NaGaCl3 (P2_1/c); r²SCAN+rVV10; ⟨V_Bader⟩(Na) 9.5 Å3; ⟨V_Bader⟩(Ga) 15.4 Å3; ⟨V_Bader⟩(Cl) 34.9 Å3
EuZnPH (P6_3mc); hybrid DFT (HSE06); computed VBM–CBM gap 0.19 eV
A15 V3Rh; DFT (r2SCAN); elastic stiffness constant C11 440 GPa; elastic stiffness constant C12 131 GPa; elastic stiffness constant C44 94.7 GPa
La2NbO5 (I4/m); DFT (r2SCAN); conduction-band density-of-states effective mass 3.9 m_e; conduction band effective density of states Nc at room temperature 1.9e+20 per cm³; splitting between the lowest and second-lowest conduction bands 0.67 eV; mh* 0.51 m_e; hole DOS mass mdh 5.9 m_e; effective density of states in the valence band at room temperature 3.6e+20 per cm³
FeGa2S4 (I-4); hybrid DFT (HSE06); computed smallest valence-to-conduction band separation at the same k-point 3.05 eV
FrAm2F8 (C2/m); DFT (r2SCAN); V/N 16.6 Å3/atom
V4RuIr5 (P4/mmm); DFT (r2SCAN); interband ε2 at 3 eV 28; interband ε2 at 5 eV 9.8
PaS3 (P2_1/m); r²SCAN+rVV10; total spin magnetic moment with spin-orbit coupling 0.30 μB per formula unit
In3Al5O12 (Ia-3d); DFT (r2SCAN); shortest Al–O bond length 1.76 Å; shortest In–O bond length 2.26 Å
Li2Fe3SnO8 (Cc); hybrid DFT (HSE06); largest sphere-integrated Fe moment magnitude 4.03 Bohr magnetons; largest sphere-integrated O moment magnitude 0.24 Bohr magnetons
LaMg4Cu (P-62m); DFT (r2SCAN); lanthanum 5d density of states at the Fermi energy per eV per lanthanum atom 1.80; lanthanum 4f density of states at the Fermi energy per eV per lanthanum atom 0.11; copper 3d density of states at the Fermi energy per eV per copper atom 0.080
CuGaAlO4 (P4122); r²SCAN+U; number of 3p electrons per aluminum atom in filled states 0.6; DOS-weighted average of E − E_VBM over occupied Al 3p states -4.66 eV; number of 2p electrons per oxygen atom in filled states 5.1; DOS-weighted average of E − E_VBM over occupied O 2p states -3.44 eV
BiNiO4 (I4_1md); r²SCAN+U; distance to the convex hull 97 meV per atom; density ρ 7.82 g/cm^3; ΔEf with SOC -0.841 eV/atom
Tl2TbBiS4 (P2/m); r²SCAN+rVV10 (remark: 4f levels left out); computed smallest valence-to-conduction band separation at the same k-point 1.50 eV
SrYIO6 (P-31c); DFT (r2SCAN); principal EFG component Vzz at the I site 0.91 ×10²¹ V/m²; EFG asymmetry (I) 0.00; abs(CQ) for I 15.2 MHz; max. NQR freq. (I) 4.56 MHz; principal EFG component Vzz at the O site 14.0 ×10²¹ V/m²; EFG asymmetry (O) 0.09
Ti2WZn (P4/mmm); DFT (r2SCAN); principal EFG component Vzz at the Ti site 3.94 ×10²¹ V/m²; EFG asymmetry (Ti) 0.45; abs(CQ) for Ti 23.5 MHz; max. NQR freq. (Ti) 4.93 MHz; principal EFG component Vzz at the W site -22.1 ×10²¹ V/m²; EFG asymmetry (W) 0.00
Ba2ZnSnN (P2_1/m); r²SCAN+rVV10; DOS(EF) 0.32 per eV per atom
CaRhAs (P-62m); DFT (r2SCAN); DOS(EF) 0.21 per eV per atom
Cu7Zn4Ga (P-1); DFT (r2SCAN); ρ × λ (worst axis) 10.6 ×10⁻¹⁶ Ω m²
LiTlZrBr6 (P-31c); r²SCAN+rVV10; number of 6s electrons per thallium atom in filled states 2.0; DOS-weighted average of E − E_VBM over occupied Tl 6s states -3.45 eV; number of 6p electrons per thallium atom in filled states 0.8; number of 4d electrons per zirconium atom in filled states 2.5; number of 4p electrons per bromine atom in filled states 5.4; DOS-weighted average of E − E_VBM over occupied Br 4p states -2.03 eV
ScPt7Si2 (I4/mmm); DFT (r2SCAN); interband ε2 at 0.5 eV 64; interband ε2 at 0.75 eV 45; interband ε2 at 1 eV 27; interband ε2 at 1.25 eV 22; interband ε2 at 1.5 eV 23; interband ε2 at 2 eV 27
Rb2Ni(CO3)2 (R-3m); r²SCAN+U; formation energy from the elements -1.70 eV/atom
Zr2MnZn (P4/mmm); DFT (r2SCAN); V/N 18.6 Å3/atom
Ba4CaCu2V4F28 (C2); r²SCAN+U shifted to the HSE06 gap; n∞ 1.60; optical permittivity ε_opt 2.57; index of refraction at 589 nm 1.63; birefringence in the long-wavelength limit 0.014; birefringence at 589 nm 0.125; direct-transition absorption onset at α = 1 × 10⁴ cm⁻¹ 2.04 eV